Computed values

At the PET-OMat-S+D3(BJ) (machine-learned potential) level, Ga2Al2Se4TeS (P1) shows a v_t (polycrystal) of 2.136 km s⁻¹ and a θ_D^el of 234.0 K.

At the HSE12 level, the Zr2Sc2O7 (0 1 0) surface (C2/m) (13.3 Å thick film) (remark: doubtful: it includes the strain energy of another functional's geometry) shows a surface energy per unit area of 1.1 J m⁻².

At the PBEsol+DMFT level, Cr5MgSe8 (F-43m) shows a max. long-lived d moment (PM state) of 4.177 μB and a maximum instantaneous local moment of a d shell of 4.284 μB.

According to r2SCAN+D3(BJ), C substituting for N (site 1 of 2) in Y5ZrN6 (C2/m) (1 in 18) has a substitution energy E_sub of 2.9 eV.